DFT results

| Crystal | Space group | System | Method | Remark | Emission peak if radiative (electron capture at charge +3) [eV] |
|---|---|---|---|---|---|
| cubic MgO | Fm3̄m | Crᵢ | r²SCAN with HSE06 band edges | a lower state may be missing; an unsure finite-size correction; such peaks were too low in GaN | 1.64 |